DFT results

r²SCAN predicts that Ag at the Σ5 (001) twist grain boundary in fcc Rh (one solute atom per 0.72 nm²) (remark: not checked against measurements) has a FS segregation energy with the solute in its most stable site on either fracture surface, substitutional site in bulk Rh as zero (negative = bound) of -1.36 eV.